An H atom (neighbours In at 1.78 Å (which has 4 O); nearest O at 2.72 and 2.74 Å) at an O vacancy holding one H (charge -1; as H on metal; the missing O was bonded to 3 In; nearest metals In at 2.0 Å, In at 2.6 Å, In at 2.9 Å, Zn at 3.1 Å and In at 3.6 Å) in low-density a-InGaZnO4 model with ρ = 4.75 g·cm⁻³ was studied in r2SCAN (remark: such values missed their lab check, which had only other elements; a learned potential made the glass; metals trap two of the electrons, and in HSE06 such forms are almost never as stable as charge +1), where its electric quadrupole coupling constant C_Q of the ²H nucleus equals 0.049 MHz and its asymmetry η_Q of the quadrupole coupling tensor equals 0.17.